First-principles data

gaseous Si(SiH3), name: (silyl)silicon; ωB97M-V//ωB97X-D3(BJ); Si 3p weight in the excess-electron MO of the relaxed anion 92 %; H 1s weight in the excess-electron MO of the relaxed anion 6 %; r.m.s. radius of the attached electron's orbital in the geometry-optimised anion 1.9 Å
chlorine on Al sites in the Al$_3$Sc(111) / Ti-terminated TiN(111) coincidence interface, one solute atom per 0.87 nm², matched at 1:4 surface cells, rotated by 0°, TiN strained by -3.4% and -3.4%; DFT (r2SCAN) (remark: this method missed its lab check; an idealized interface, with no sites tried inside the TiN; the conductor would break within itself first); Rice-Wang embrittlement energy per solute atom, signed negative for embrittlers and positive for cohesion enhancers, solute ending up on the TiN fracture surface -3.53 eV; areal change in work of separation caused by the solute (negative if embrittling), solute on the TiN fracture surface -0.65 J m⁻²
Ru2Si [Pnma], free-standing 0.99 nm thick (001) film, 16 atomic layers, both faces Si-terminated and cut 0.24 Å above the next Ru layer; DFT (r2SCAN) (remark: not checked against measurements); E − E$_{bulk}$ per atom (0 K, μ of excess atoms set to that of diamond-cubic Si) 0.314 eV atom⁻¹; 0 K surface excess energy per nominal area with a diamond-cubic silicon reservoir for off-stoichiometric atoms 1.91 J m⁻²
one Co atom on free-standing graphene with a divacancy whose 4 rim atoms are replaced by N, where it lands, in a periodic sheet of 70 atoms; r2SCAN+rVV10; vacuum level on the atom's side minus Fermi level 4.19 eV
Ge(100)-2×1 with the dangling bond of every dimer atom saturated by one H, etch step (*Ge)2(*GeH)GeF + HF(g) + H2O(g) → (*Ge)(*GeH)GeF2 + *GeH + H2O(g) (HF breaking the Ge-Ge back bond, with H2O as the proton's relay), 1.28 nm² cell; r2SCAN+rVV10; TS imaginary frequency (lower bound) 811 cm^-1
CH$_3$I adsorbed on the Al/Ir-terminated IrAl(110) surface; rev-vdW-DF2 (remark: this method missed its lab check); adsorbate binding energy (negative = attractive) -0.92 eV; ΔE$_{form}$ with CH$_4$, HI and H$_2$ gases as the energy reference -0.26 eV
polar o-Hf$_{0.5}$Zr$_{0.5}$O$_2$ with 3.12% of the cations replaced by Sr and 1.56% of the O sites left vacant as compensation, (111) film at -1% biaxial strain, one quasi-random Zr16Hf15SrO63 cell; DFT (LDA) (remark: not checked against measurements); unit-cell dimension a 5.184 Å; unit-cell parameter b 4.987 Å; c lattice parameter 5.020 Å
bulk crystalline ZnO [P63mc], etch reaction ZnO(s) + 2 HCl(g) + N2H4(g) → ZnCl2(N2H4)(g) + H2O(g); ωB97M-V//r2SCAN+rVV10 (remark: only r2SCAN+rVV10 has a lab check's verdict); energy of the overall reaction per atom removed -0.98 eV
the reaction Mo(CO)* → Mo* + CO* on Si-terminated tetragonal MoSi2(112); rev-vdW-DF2 (remark: this method missed its lab check; the top lies below the separated reactants or products); activation barrier relative to the adsorbed reactant 1.16 eV
the aqueous cleavage of the Si-O bond of Si(OSi(OH)3)F2-OSi(OH)3 (a cluster model of SiO2) by F⁻, 3 further explicit waters, etchant at 1 mol/L, an alternative to the lowest path found, associative path; ωB97M-V/C-PCM//B3LYP-D4 (remark: this method missed its lab check); free energy of activation ΔG$_{act}$ (25 °C, max. rise from reactants or any prior minimum) 60.3 kJ mol⁻¹
Sb substituting for Si at the coherent interface of C54 TiSi2(001) with O-terminated α-quartz SiO2(0001), one solute atom per 0.59 nm², matched at 1:1 surface cells, rotated by 0.1°, SiO2 strained by -2.9% and -3.4%, with a the shortest axis and c the longest; DFT (r2SCAN) (remark: not checked against measurements; an idealized interface, with no sites tried inside the SiO2; the host has moments that may be an artifact; the conductor would break within itself first; the fracture surfaces are metastable; the bare oxygen-rich face may have a lower form); energy to move a solute from a substitutional site in bulk TiSi$_2$ to the TiSi$_2$ fracture surface (negative if bound) -1.98 eV
WF$_6$ on bare alpha-Al$_2$O$_3$(0001), coverage 0.73 per nm², reacted: split into WF4 (on Al and O) and 2 × F (on Al), 2 W-F bonds opened; r2SCAN+rVV10 (remark: not checked against measurements; other products may be lower); reactive chemisorption energy, gas-phase reference (negative = exothermic) -3.83 eV
the gas-phase reaction Zr(NHiPr)(NMe2)3 → ZrH(NMe2)3 + HN=CMe2; ωB97M-V//PBE0-D3(BJ) (remark: not checked against measurements); ΔH$_{rxn}$ at 298 K 169.9 kJ mol⁻¹; G(products) − G(reactants) at 298 K and 1 bar 118 kJ mol⁻¹; G(products) − G(reactants) at 500 K and 1 bar 80 kJ mol⁻¹; G(products) − G(reactants) at 700 K and 1 bar 42 kJ mol⁻¹
isomerization of adsorbed cyclo[BBB] to adsorbed open-chain BBB on the (110) surface of molybdenum; harmonic transition-state theory on RPBE//rev-vdW-DF2; lg(k$_{fwd}$/s⁻¹) at 200 °C 12.1; lg(k$_{fwd}$/s⁻¹) at 300 °C 12.3; lg(k$_{fwd}$/s⁻¹) at 400 °C 12.4; log10 k$_r$ (s⁻¹) for the reverse reaction at 300 °C 4.3
wz-AlN, (0001) film at +2% biaxial strain, single domain; r2SCAN+rVV10 (remark: not checked against measurements); e33 1.90 C m⁻²; e31 -0.49 C m⁻²; e15 -0.18 C m⁻²; e31,f piezoelectric coefficient of a substrate-clamped film -1.10 C m⁻²
HF-assisted hydrolysis of the Ge–Si bond in the SiGe cluster model Ge(SiH$_3$)(OH)$_2$-SiH$_3$ in aqueous solution, 3 further explicit waters, etchant at 1 mol/L, direct path with no adduct; ωB97M-V/SMD//B3LYP-D4 (remark: this method missed its lab check; ωB97M-V's barriers for Ge and SiGe are far above those from measured etch rates); free energy of activation ΔG$_{act}$ (25 °C, max. rise from reactants or any prior minimum) 162.3 kJ mol⁻¹; log10 of the Eyring rate constant per bond (s⁻¹) at 25 °C and 1 M etchant -15.6; common logarithm of the per-bond second-order rate constant k$_2$ in L mol⁻¹ s⁻¹ (Eyring theory, 25 °C, infinite dilution) -15.6
a-InGaZnO (In:Ga:Zn = 2:1:1), Zn atom (bonded to 3 O at 1.90 to 1.94 Å), defect-free, quenched sample 3; LAK on r2SCAN geometries (remark: such values missed their lab check; a learned potential made the glass); nuclear quadrupole coupling constant C_Q of ⁶⁷Zn 54.6 MHz
bare Cu(100) surface, surface Cu atom (bonded to H and 8 Cu, and to Si of the adsorbate; 0.1 Å above the adsorbate-free surface's top heavy atom; Cu-Cu 2.47 to 2.68 Å, Cu-adsorbate Si 2.38 Å; one of 2 alike) beside reacted SiH4 (split into SiH2 (on Cu) and 2 × H (on Cu)), coverage 0.99 per nm²; r2SCAN+rVV10 (remark: other products may be lower); interatomic distance between bonded Cu and H atoms 1.57 Å
amorphous HfO$_2$ surface bearing 6.7 OH groups per nm², reaction AcOH → OAc* + H* (by O-H scission; AcOH = acetic acid), 1.19 nm² cell; rev-vdW-DF2//r2SCAN+rVV10 (remark: not checked against measurements; one patch of a glass that a learned potential made; other bonds change too); final-state energy with products adsorbed, relative to reactants at infinite separation -1.30 eV
5-layer stack of BN in Ab Ca Ac Ca Ac stacking, sites lettered from the bottom, anions in capitals; DFT (LDA) (remark: not checked against measurements); valence band maximum with respect to the top-surface vacuum level -6.122 eV; conduction band minimum relative to the top vacuum level -2.024 eV
gas-phase silylation Ir(EtCp)(chd) + SiH4 → Ir(SiH3)(chd) + EtCpH, EtCpH: 1-ethylcyclopentadiene, chd: 1,3-cyclohexadiene; PBE0-D3(BJ)//ωB97X-D3(BJ) (remark: not checked against measurements; the saddle lies below the separated products; part of the path wasn't followed, so the barrier may be higher); singlet TS enthalpy relative to isolated reactants (T = 298 K) 87.4 kJ mol⁻¹
interstitial O in a non-crystalline In-Ga-Zn mixed oxide (In:Ga:Zn = 2:3:1 by moles of metal), charge -1, with O bonded to Zn at 1.93 Å, Zn at 1.94 Å, Ga at 2.09 Å; DFT (r2SCAN) (remark: a learned potential made the glass); Bader charge on that O atom -0.97 e
oxygen-vacancy–sulfur complex near the interface of an amorphous Al$_2$O$_3$ film on amorphous In$_3$GaZn$_2$O$_8$, 0.4 Å into the amorphous Al2O3 from interface 1; TASK (remark: one site in one model; one charge is only metastable; the same calculation in HSE06 missed its lab check); thermodynamic charge-state transition energy (+3/+2) measured from the valence band top of amorphous In$_3$GaZn$_2$O$_8$ -0.40 eV
Ge on Sn's site in free-standing monolayer 1T-SnS2; rev-vdW-DF2 (remark: a lower bound, as the guest's own compounds aren't counted; not checked against measurements); neutral-state formation energy, Sn-rich, relative to Ge in the cubic diamond structure (Fd-3m) 0.71 eV; neutral-state formation energy, S-rich, relative to Ge in the cubic diamond structure (Fd-3m) -0.40 eV
gas-phase reaction Zr(MeCp)2Me(OMe) → Zr(MeCp)2HMe + HCHO; transition-state theory on ωB97M(2)//PBE0-D3(BJ) (remark: not checked against measurements; the saddle lies below the separated products); base-10 logarithm of the high-pressure limiting rate constant (in s⁻¹) at 200 °C -13.4; base-10 logarithm of the high-pressure limiting rate constant (in s⁻¹) at 300 °C -8.8; base-10 logarithm of the high-pressure limiting rate constant (in s⁻¹) at 400 °C -5.7
interstitial O at the coincidence interface of tetragonal MoSi2(110) with TiN(001), one solute atom per 1.06 nm², matched at 6:12 surface cells, rotated by 1.7°, TiN strained by 2.7% and -3.8%; DFT (r2SCAN) (remark: not checked against measurements; an idealized interface, with no sites tried inside the TiN); E$_{seg}$,FS (interstitial site in bulk MoSi$_2$, solute on the MoSi$_2$ fracture surface, negative if favourable) -4.73 eV
amorphous In2O3, O atom (bonded to 3 In; 2.94 Å from the defect) at interstitial H (charge -1; as H on metal; nearest metals In at 1.7 Å, In at 2.0 Å, In at 3.0 Å, In at 3.1 Å and In at 3.1 Å); DFT (r2SCAN) (remark: not checked against measurements; a learned potential made the glass; usually not the lowest form at this charge; includes a lasting rearrangement of the glass; without the cell's charged background, about 0.2 eV higher per unit of positive charge; with the core hole its sign may differ); initial-state O 1s core-level binding energy shift relative to the O average in the defect-free film -0.02 eV; initial-state O 1s core-level shift (CLS) from the same atom's binding energy in the pristine structure 0.01 eV
wurtzite gallium(III) nitride [P6$_3$mc], gallium–nitrogen divacancy, net spin 1 μB at charge +3 and 2 μB at charge +2; DD-r2SCAN (remark: the spin is unsure; may be a broken-symmetry spin state; such barriers missed their lab check, and real ones can be far lower); classical barrier for hole capture at charge state +2 (configuration-coordinate diagram) 0.02 eV; E$_b$ (Marcus), hole capture, q = +2 0.01 eV
rs-MgO (16-f.u. supercell, 1 Mg replaced with Be), (001) film clamped to the lattice of NbN, space group Cm; DFT (PBEsol) (remark: not checked against measurements); strain energy E$_{strain}$ relative to the zero-stress cell 54.6 meV per formula unit; average in-plane stress (tensile positive) 9.6 GPa; biaxial strain ε (ε > 0 for tension) 4.40 %
*SiH$_2$F → *SiH$_2$ + *F on TaSi$_2$(10$\bar{1}$2) (Si-terminated); harmonic transition-state theory on rev-vdW-DF2 (remark: this method missed its lab check on barriers; the surface itself rearranges); lg(k$_{fwd}$/s⁻¹) at 200 °C 9.9; lg(k$_{fwd}$/s⁻¹) at 300 °C 10.4; lg(k$_{fwd}$/s⁻¹) at 400 °C 10.7; log10(k$_{rev}$/s⁻¹) at 300 °C, per site at unit coverages 9.3
an O vacancy with added H near the interface of amorphous HfO2 on amorphous In2O3, 2.0 Å into the amorphous HfO2 from interface 1; hybrid DFT (HSE06) (remark: one site in one model; shallow levels aren't counted; the passivant doesn't stay bonded at the defect); lowest-formation-energy charge state across the whole amorphous In$_2$O$_3$ band gap 3 e
gas-phase dissociative ionization e⁻ + Zr(NMe2)4 → Zr(NMe2)3 + NMe2⁺ + 2 e⁻; r2SCAN-D4//ωB97X-D3(BJ) (remark: not checked against measurements; a ground state's spin is unsure; the ion is taken intact, though it has a lower isomer); thermodynamic threshold energy at 0 K 12.12 eV